Simulation summary

[DD-r2SCANH] NbF5 (#85): calculated minimum direct band gap = 10.27 eV
[EV93] YI3, two-dimensional crystal: calculated minimum direct band gap = 2.243 eV